According to LAK on r2SCAN geometries, a Zn atom (bonded to 4 O; 2.78 Å from the defect) at an O vacancy (charge 0; the missing O was bonded to 1 Ga and 2 Zn; nearest metals Ga at 1.5 Å, Zn at 1.7 Å, Zn at 2.8 Å, In at 3.1 Å and Ga at 3.6 Å) in amorphous InGaZnO4 of low density (4.75 g/cm³) (remark: such values missed their lab check; a learned potential made the glass) has a ⁶⁷Zn C_Q of 27.3 MHz.